At the PBE level, a neutral Hf monovacancy (site 1 of 2) in ordered Hf₀.₆Zr₀.₄N [R3̄m] (30-atom cell, chemical potentials of the pure elements) (remark: doubtful) shows a defect formation energy of 2.38 eV. According to LDA, a neutral Ge monovacancy (site 5 of 5) in Sn₂Ge₅Si₅ [P3m1] (36-atom cell, chemical potentials of the pure elements) (remark: doubtful: it includes the strain energy of another functional's geometry) has a defect formation energy of 3.34 eV. At the PBE+D3(BJ) level, a neutral W-on-Mo antisite defect (next to 6 S) in ordered W₀.₅Mo₀.₅S₁.₇₅Se₀.₂₅ [Pm] (24-atom cell, chemical potentials of the pure elements) shows a defect formation energy of 0.19 eV. According to PBE, a neutral Hf vacancy (4-fold site) in Hf2SnSiO8 [I-4m2] (48-atom cell, from the pure elements) has a defect formation energy of 16.40 eV. At the PBE level, a neutral Ga monovacancy in GaAlO₃ [R32] (40-atom cell, chemical potentials of the pure elements) shows a defect formation energy of 8.33 eV. According to LDA, a neutral W-on-Ge antisite in WGe2 [I4/mmm] (27-atom cell, W-rich) (remark: doubtful: it includes the strain energy of another functional's geometry) has a defect formation energy of 2.34 eV. At the PBE level, a neutral Ga monovacancy in ordered CuGaS₀.₅Se₁.₅ [C2] (32-atom cell, chemical potentials of the pure elements) shows a defect formation energy of 2.41 eV. According to PBE+D3(BJ), a neutral Se monovacancy (site 1 of 3) in ordered In₀.₂₅Ga₀.₇₅Te₀.₂₅Se₀.₇₅ [P3m1] (biaxially strained by -2.4% in the (0001) plane (ordered-cell indices), supercell of 32 atoms, chemical potentials of the pure elements) has a defect formation energy of 3.00 eV. At the PET-OMat-S (machine-learned potential) level, a neutral Hf self-interstitial in YHfZr₂ [P3m1] (48-atom cell, chemical potentials of the pure elements) shows a defect formation energy of 2.77 eV. According to PBE, a neutral P-on-As antisite defect (site 3 of 3) in In₆PAs₃Sb₂ [P3m1] (36-atom cell, chemical potentials of the pure elements) has a defect formation energy of 0.07 eV. At the PET-OMat-S (machine-learned potential) level, a neutral Ge monovacancy (site 2 of 2) in K₃AuGe₄ [Pmmn] (32-atom cell, chemical potentials of the pure elements) shows a defect formation energy of 1.34 eV. At the PBE level, a neutral Al monovacancy (site 2 of 3) in ordered In₀.₂₅Al₀.₇₅N [Cm] (32-atom cell, chemical potentials of the pure elements) (remark: doubtful: it includes the strain energy of another functional's geometry) shows a defect formation energy of 8.51 eV. At the PET-MAD-S 1.6+D3(BJ) (machine-learned potential) level, a neutral As vacancy in Zn2SiGeAs4 [I-4] (40-atom cell, from the pure elements) shows a defect formation energy of 2.70 eV. At the PBEsol level, a neutral F vacancy in Na3PaF8 [I4/mmm] (24-atom cell, from the pure elements) shows a defect formation energy of 4.60 eV. According to PBEsol, a neutral O self-interstitial in ordered W₀.₅Mo₀.₅O₂ [P6̄m2] (24-atom cell, chemical potentials of the pure elements) (remark: doubtful: it includes the strain energy of another functional's geometry) has a defect formation energy of 2.66 eV. According to LDA, a neutral Zn monovacancy in Mg₂ZnO₃ [P3̄m1] (48-atom cell, chemical potentials of the pure elements) has a defect formation energy of 5.03 eV.